Calculated properties

Mo1 Ni6 Zn1 [Pmm2] was studied in DFT (r2SCAN), where its magnetic moment equals 0.00 μB/atom. CsAgCd2Te3 [P42/mmc] was studied in hybrid DFT (HSE06), where its calculated band gap equals 0.91 eV. Within DFT (r2SCAN), Sb1 Sc1 Te1 [P4/nmm] is found to have a formation enthalpy of -0.97 eV/atom. Within DFT (r2SCAN), aluminium vanadate [F-43m] is found to have a formation enthalpy of -2.82 eV/atom. Within r2SCAN+rVV10, FeWN2 [P63/mmc] is found to have a volume per atom of 9.7 Å3/atom. ZrOS [P3m1] was studied in HSE06+D3, where its formation enthalpy equals -2.52 eV/atom. Cr1 Li1 O4 Tc1 [Cmc21] was studied in hybrid DFT (HSE06), where its formation enthalpy equals -1.97 eV/atom. Within DFT (r2SCAN), holmium nitride [Fm-3m] (remark: 4f moments left out) is found to have a magnetic moment of 0.00 μB/atom. When it is measured, the saturation moment per atom is 4.6 μB (0 K). silicon diiodide [P-1] was studied in rev-vdW-DF2, where its formation enthalpy equals -0.07 eV/atom. Ba2 F6 Fe1 I1 [P4/mmm] was studied in r2SCAN+U, where its formation enthalpy equals -3.05 eV/atom. Within DFT (PBE), CrPt2AuZn2 [P4mm] is found to have a magnetic moment of 0.00 μB/atom. Mn1 O3 V1 [P-1] was studied in DFT (r2SCAN), where its D_calc equals 4.93 g/cm³ and its signed distance to the hull of all other phases (positive above) equals 4 meV/atom. Within r2SCAN+U, Cs2 Fe2 O9 V2 [P-3m1] is found to have a largest local moment of 3.69 μ_B, a magnetization of 0.00 T and an energy of the lowest non-ferromagnetic order relative to the ferromagnetic state of -134 meV per magnetic atom. Within hybrid DFT (HSE06), Cu1 I6 Li1 Pd1 [R3] is found to have a calculated minimum direct band gap of 1.16 eV. Within DFT (r2SCAN), Co3 Sc2 Si1 [P63/mmc] (ISPIN = 1) is found to have a shear modulus of 87 GPa and a modulus of elasticity of 223 GPa. Within r2SCANh, Ag3 Na1 S4 Ti1 [P-43m] is found to have a magnetic moment of 0.00 μB/atom. Within DFT (r2SCAN), B1 C3 U3 [Cmcm] is found to have a D_calc of 12.70 g/cm³, a signed distance to the hull of all other phases (positive above) of 28 meV/atom, a cohesion energy of 6.84 eV/atom and a N(EF) of 0.77 per eV per atom. Within DFT (r2SCAN), Co1 P1 Ta4 [P4/mcc] is found to have a shear modulus of 127.4 GPa and a modulus of elasticity of 324 GPa. C3 Ru1 Ti3 [P4/mmm] was studied in DFT (r2SCAN), where its volume per atom equals 11.0 Å3/atom. Within DFT (r2SCAN), ZrOs [Pm-3m] is found to have a B0 of 220 GPa. Within hybrid DFT (HSE06), Ba2 F7 Lu1 [P-1] is found to have a calculated band gap of 8.91 eV. Ra5 Sb1 Se4 [C2/m] was studied in DFT (r2SCAN), where its D_calc equals 6.23 g/cm³ and its cohesion energy equals 3.93 eV/atom. Within DFT (r2SCAN), Y2NiFeO6 [P21/c] is found to have a calculated band gap of 0.21 eV. Within DFT (r2SCAN), Ag1 Br6 Ir1 Rb2 [Fm-3m] is found to have a magnetic moment of 0.00 μB/atom. cubic barium zirconate was studied in DFT (r2SCAN), where its D_calc equals 6.18 g/cm³, its signed distance to the hull of all other phases (positive above) equals -69 meV/atom and its cohesion energy equals 6.85 eV/atom. As measured, it has a density of 6.26 g/cm³ (pycnometry). Be1 Os2 W1 [Fm-3m] was studied in DFT (r2SCAN), where its B0 equals 324 GPa. Within DFT (r2SCAN), skutterudite CeFe4P12 is found to have a D_calc of 5.22 g/cm³, a signed distance to the hull of all other phases (positive above) of -42 meV/atom and a cohesion energy of 4.32 eV/atom. HoS [Fm-3m] was studied in r2SCAN+rVV10, where its formation enthalpy equals -2.29 eV/atom. cobaltic oxide [C2/m] was studied in r2SCAN+U, where its largest local moment equals 2.75 μ_B, its magnetization equals 0.00 T and its energy of the lowest non-ferromagnetic order relative to the ferromagnetic state equals -147.7 meV per magnetic atom. Within DFT (PBE), PrSi2 [I41/amd] is found to have a B0 of 80 GPa. antimony pentachloride [P63/mmc] was studied in r2SCAN+D4, where its lattice energy equals 55.5 kJ/mol. Within DFT (r2SCAN), Fe1 Ni1 Si2 [R3] is found to have a B0 of 223 GPa.